| crystal | symmetry | functional | remark | mixing energy relative to Sr2SnZrO6 and Mg2SnZrO6 in the I4/m structure [meV/atom] |
|---|---|---|---|---|
| SrMgSnZrO6 | I-4, #82 | rigid-ion Morse (force field) | doubtful: the cell and its end members may not have kept one structure | -0.170 |